Calculations on triclinic W2Gd2O9 (P-1, No. 2) with r2SCAN yield a Gd-projected mean phonon frequency of 122 1/cm, a W-projected mean phonon frequency of 204 1/cm and an O-projected mean phonon frequency of 457 1/cm.